{"compound": "F2K5O4P", "space_group": "Amm2", "method": "r²SCAN", "nearest neighbours (P–O) [Å]": 1.55, "nearest neighbours (K–F) [Å]": 2.58, "nearest neighbours (K–O) [Å]": 2.61}
{"compound": "La2Rh3PdSn4", "space_group": "P-4m2", "method": "r²SCAN", "reflectance (450 nm) [%]": 38, "reflectance (550 nm) [%]": 48, "reflectance (633 nm) [%]": 46, "reflectance (650 nm) [%]": 46}
{"compound": "Ca-Au-Ga-Al compound CaAuGaAl", "space_group": "Cmc21", "method": "r²SCAN", "electrons per atom (filled shells, Al 3p)": 2.5, "band centre from the Fermi level (filled shells, Al 3p) [eV]": -3.04}
{"compound": "silver plutonium chloride (Ag3PuCl8)", "space_group": "C2/m", "method": "r²SCAN+rVV10", "net magnetic moment [μB per atom]": 0.25}
{"compound": "calcium rhodium oxide (CaRh3O4)", "space_group": "Pm-3n", "method": "r²SCAN", "shear modulus [GPa]": 72.2, "Young's modulus [GPa]": 195, "Poisson ratio": 0.35, "density [g/cm³]": 7.46, "hydrostatic bulk modulus [GPa]": 213, "universal anisotropy index": 0.10}
{"compound": "Ba2ZnSbN", "space_group": "P21/m", "method": "r²SCAN+rVV10 shifted to the HSE06 gap", "refractive index at long wavelengths": 2.90, "electronic permittivity": 8.41, "refractive index at 589 nm": 3.75, "birefringence at long wavelengths": 0.526, "birefringence at 589 nm": 0.680, "onset of direct absorption at 1 per μm [eV]": 1.51}
{"compound": "CrCsP2S4Se3", "space_group": "C2", "method": "r²SCAN+rVV10", "electron density of states mass [m_e]": 7.3, "effective density of conduction states at 300 K [per cm³]": 4.9e+20, "distance to the next conduction band of its spin [eV]": 0.00, "hole mass [m_e]": 2.0, "hole density of states mass [m_e]": 3.8, "effective density of valence states at 300 K [per cm³]": 1.8e+20}
{"compound": "barium iridium oxide (Ba6IrO2)", "space_group": "C2/c", "method": "r²SCAN+rVV10", "states at the Fermi level [per eV per atom]": 0.46}
{"compound": "C30H22Cl6N6Pd", "space_group": "P-1", "method": "r²SCAN+rVV10 shifted to the HSE06 gap", "calculated onset above band gap [eV]": 0.04, "onset of direct absorption at 10 per μm [eV]": 2.53, "direct absorption at 589 nm [per μm]": 0.00, "efficiency of an ideal solar cell 0.5 μm thick by direct absorption [%]": 12.3}
{"compound": "MnCo2AuN", "space_group": "P4/mmm", "method": "r²SCAN", "sizes of spin moments (with spin-orbit coupling, Mn) [μB]": 3.20, "sizes of spin moments (with spin-orbit coupling, Co) [μB]": 1.62, "net spin moment (with spin-orbit coupling) [μB per formula unit]": 6.91}
{"compound": "Mg-Ga-Sn compound Mg3Ga2Sn2", "space_group": "C2/m", "method": "r²SCAN", "interband ε2 (0.5 eV)": 34, "interband ε2 (0.75 eV)": 22, "interband ε2 (1 eV)": 21, "interband ε2 (1.25 eV)": 22, "interband ε2 (1.5 eV)": 21, "interband ε2 (2 eV)": 25}
{"compound": "Mg-Ag-Sn compound Mg2AgSn", "space_group": "P4/mmm", "method": "r²SCAN", "nearest neighbours (Mg–Ag) [Å]": 2.86, "nearest neighbours (Mg–Sn) [Å]": 3.19}